First-principles data

With r2SCAN ΔSCF on HSE06 geometries, we obtain for an O atom (bonded to 1 Si at 1.65 Å and 2 Al at 1.79 to 2.00 Å; 0.1 Å into the amorphous Al2O3 from the SiO2/Al2O3 interface nearest the channel's upper face) in a stack of Si(001)/SiO2/Al2O3 stack (remark: atoms' shifts narrowly missed their lab check; one small model of the interface; includes this model's interface dipole) a core-level O 1s binding-energy shift (relative to the mean line inside the amorphous SiO2 on the channel's upper face) of 0.51 eV.
With HSE06 ΔSCF on r2SCAN geometries, we obtain for an O atom (of a hydroxyl; neighbours Zn at 2.14 Å (which has 4 O), In at 2.16 Å (6 O), In at 2.22 Å (6 O); H at 1.005 Å; 1.0 Å from the defect) at interstitial H (charge -1; as a hydroxyl; nearest metals Zn at 2.5 Å, Ga at 2.5 Å, Zn at 2.5 Å, In at 2.6 Å and In at 2.8 Å) in non-crystalline In–Ga–Zn oxide with [In]:[Ga]:[Zn] = 3:1:1 (remark: a learned potential made the glass; it may ionize in a larger cell; metals trap two of the electrons, and in HSE06 such forms are almost never as stable as charge +1; includes a lasting rearrangement of the glass; without the cell's charged background, about 0.2 eV higher per unit of positive charge) a core-level O 1s binding-energy shift (relative to its element's mean in the defect-free film) of 0.71 eV.
Calculations on an O atom (of a hydroxyl; neighbours Zn at 2.04 Å (which has 4 O), Zn at 2.09 Å (5 O), In at 2.15 Å (6 O); H at 0.987 Å; 0.99 Å from the defect) at interstitial H (charge +1; as a hydroxyl; nearest metals Zn at 2.4 Å, Zn at 2.5 Å, Zn at 2.6 Å, In at 2.7 Å and Zn at 2.9 Å) in amorphous InGaZnO4 with HSE06 ΔSCF on r2SCAN geometries (remark: a learned potential made the glass; includes a lasting rearrangement of the glass; without the cell's charged background, about 0.2 eV higher per unit of positive charge) yield a core-level O 1s binding-energy shift (relative to its element's mean in the defect-free film) of 1.50 eV.
With HSE06 ΔSCF on r2SCAN geometries, we obtain for mercury at the silicon position in alpha-quartz O2Si (charge -2, atom: O with 1 Si at 1.56 Å and 1 Hg at 2.25 Å, 2.2 Å from the defect) (remark: such values missed their lab check) a core-level O 1s binding-energy shift (relative to the perfect crystal) of -4.75 eV.
With r2SCAN ΔSCF on r2SCAN+rVV10 geometries, we obtain for an O atom (bonded to 3 Ru of the surface) of reacted O3 (split into O (on Ru) and O2 (on Ru)) on Ru(0001), with a quarter layer of O in hcp hollows (2×2) (coverage 0.99 per nm²) (remark: not checked against measurements; other products may be lower) a core-level O 1s binding-energy shift (relative to O bonded to O in gaseous O3, after adding the adsorbate-free surface's work function) of -6.54 eV, an initial-state part of the O 1s shift (relative to O bonded to O in gaseous O3, after adding the adsorbate-free surface's work function) of -1.32 eV and a final-state (screening) part of the O 1s shift (relative to O bonded to O in gaseous O3, after adding the adsorbate-free surface's work function) of -5.22 eV.
Calculations on a random atom in amorphous In-Ga-Zn oxide (In:Ga:Zn = 1:3:6) (defect-free) with HSE06 ΔSCF on r2SCAN geometries (remark: not checked against measurements; a learned potential made the glass) yield a core-level O 1s binding-energy shift (relative to its element's mean in the defect-free film, highest of 32 sites) of 0.82 eV, a scatter (1σ) of the core-level O 1s binding-energy shift (over 32 sites) of 0.44 eV, a core-level O 1s binding-energy shift (relative to its element's mean in the defect-free film, mean over the 4 sites where it's bonded to 2 Ga and 1 Zn) of 0.39 eV, a core-level O 1s binding-energy shift (relative to its element's mean in the defect-free film, mean over the 3 sites where it's bonded to 1 Ga and 2 Zn) of -0.18 eV, a core-level O 1s binding-energy shift (relative to its element's mean in the defect-free film, mean over the 5 sites where it's bonded to 1 Ga and 3 Zn) of 0.06 eV and a core-level O 1s binding-energy shift (relative to its element's mean in the defect-free film, mean over the 6 sites where it's bonded to 1 In, 1 Ga and 2 Zn) of 0.05 eV.
Calculations on the complex formed by an interstitial hydrogen atom and aluminum at the germanium position in rutile GeO2 (P42/mnm) (charge 0, atom: O with 2 Ge at 1.86 to 1.87 Å and 1 Al at 1.88 Å, 1.9 Å from the defect) with r2SCAN ΔSCF (remark: such values missed their lab check) yield a core-level O 1s binding-energy shift (relative to the perfect crystal) of -0.41 eV, an initial-state part of the O 1s shift (relative to the perfect crystal) of -0.61 eV and a final-state (screening) part of the O 1s shift (relative to the perfect crystal) of 0.20 eV.
Calculations on vanadium at the zirconium position in baddeleyite (O2Zr) (charge +1, atom: O with 3 Zr at 2.06 to 2.14 Å, 2.8 Å from the defect) with PBEsol ΔSCF on r2SCAN geometries (remark: such values missed their lab check) yield a core-level O 1s binding-energy shift (relative to the same site in the perfect crystal) of -0.39 eV and a core-level O 1s binding-energy shift (relative to the mean over O's sites in the perfect crystal) of -0.17 eV.
With r2SCAN ΔSCF, we obtain for an O atom (neighbours Ga at 1.80 Å (which has 4 O), Zn at 1.97 Å (4 O), In at 2.30 Å (6 O); 2.45 Å from the defect) at interstitial H (charge -1; as H on metal; nearest metals In at 1.8 Å, Ga at 2.4 Å, Zn at 2.6 Å, Zn at 2.7 Å and Ga at 3.3 Å) in amorphous In-Ga-Zn oxide (In:Ga:Zn = 1:1:4) (remark: not checked against measurements; a learned potential made the glass; usually not the lowest form at this charge; without the cell's charged background, about 0.2 eV higher per unit of positive charge) a core-level O 1s binding-energy shift (relative to its element's mean in the defect-free film) of -0.31 eV.
With HSE06 ΔSCF on r2SCAN geometries, we obtain for an O atom (of a hydroxyl; neighbours Ga at 2.09 Å (which has 5 O), In at 2.22 Å (6 O), Ga at 2.30 Å (5 O); H at 0.978 Å; 0.98 Å from the defect) at interstitial H (charge -1; as a hydroxyl; nearest metals Ga at 2.5 Å, In at 2.6 Å, Ga at 2.6 Å, In at 2.8 Å and Ga at 2.9 Å) in amorphous In-Ga oxide (In:Ga = 1:2) (remark: a learned potential made the glass; metals trap two of the electrons, and in HSE06 such forms are almost never as stable as charge +1; includes a lasting rearrangement of the glass; without the cell's charged background, about 0.2 eV higher per unit of positive charge) a core-level O 1s binding-energy shift (relative to its element's mean in the defect-free film) of 0.80 eV.
With PBEsol ΔSCF on r2SCAN geometries, we obtain for an oxygen vacancy in m-HfO2 (charge +2, on the O site with 3 Hf at 2.04 to 2.14 Å, atom: O with 4 Hf at 2.08 to 2.40 Å, 2.1 Å from the defect) (remark: such values missed their lab check) a core-level O 1s binding-energy shift (relative to the same site in the perfect crystal) of 0.82 eV and a core-level O 1s binding-energy shift (relative to the mean over O's sites in the perfect crystal) of 1.06 eV.
Calculations on an O atom (bonded to 2 Si at 1.69 to 1.70 Å with an angle of 151°; 5.3 Å into the amorphous SiO2 from the interface) in a stack of 4H-SiC(1-100)/SiO2 interface structure with HSE06 ΔSCF (remark: atoms' shifts narrowly missed their lab check; one small model of the interface) yield a core-level O 1s binding-energy shift (relative to the mean line inside the amorphous SiO2) of 0.34 eV.
Calculations on the complex formed by an interstitial hydrogen atom and hafnium at the aluminum position in α-Al2O3 (R-3c) (charge 0, atom: O with 3 Al at 1.85 to 1.94 Å and 1 Hf at 2.01 Å, 2.0 Å from the defect) with PBEsol ΔSCF on r2SCAN geometries (remark: such values missed their lab check) yield a core-level O 1s binding-energy shift (relative to the perfect crystal) of 0.03 eV.
With r2SCAN ΔSCF, we obtain for an O atom (neighbours Ga at 1.87 Å (which has 5 O), Ga at 1.88 Å (4 O), Ga at 1.96 Å (4 O); 2.87 Å from the defect) at an O vacancy (charge +2; the missing O was bonded to 2 In and 2 Ga; nearest metals Ga at 2.0 Å, In at 2.4 Å, In at 3.0 Å, Ga at 3.1 Å and In at 3.3 Å) in amorphous In-Ga oxide (In:Ga = 1:5) (remark: not checked against measurements; a learned potential made the glass; includes a lasting rearrangement of the glass; without the cell's charged background, about 0.2 eV higher per unit of positive charge) a core-level O 1s binding-energy shift (relative to its element's mean in the defect-free film) of 0.29 eV.
Calculations on an O atom (bonded to 4 Hf at 2.11 to 2.60 Å; 5.7 Å into the amorphous HfO2 from the interface) in a stack of all-amorphous HfO2-on-Al2O3 stack with PBEsol ΔSCF on HSE06 geometries (remark: atoms' shifts narrowly missed their lab check; one small model of the interface) yield a core-level O 1s binding-energy shift (relative to the mean line inside the amorphous HfO2) of 0.05 eV, an initial-state part of the O 1s shift (relative to the mean line inside the amorphous HfO2) of 0.11 eV and a final-state (screening) part of the O 1s shift (relative to the mean line inside the amorphous HfO2) of -0.06 eV.
Calculations on an O atom (bonded to 1 Si at 1.56 Å and 1 Ga at 1.78 Å with an angle of 143°; 5.1 Å from the defect's centre; 1.7 Å into the amorphous SiO2 from the interface at the N face (000-1) of GaN) at interstitial H (charge -1; 3.7 Å into the amorphous SiO2 from the interface at the N face (000-1) of GaN) in a stack of slab of GaN with SiO2-covered polar faces with HSE06 ΔSCF (remark: atoms' shifts narrowly missed their lab check; one small model of the interface) yield a core-level O 1s binding-energy shift (relative to the mean line inside the amorphous SiO2 without the defect) of -1.77 eV.